DFT results

compound  space group  functional  remark  top zone-centre optical mode [1/cm]
NiCrF₆  R3̄, rhombohedral  SevenNet-0 (machine-learned potential)  not the ground state; without LO-TO splitting  487